DFT results

Cs2AlH5 [P4/mmm]
functional: DFT-PBEsol
energy of formation: -0.28 eV/atom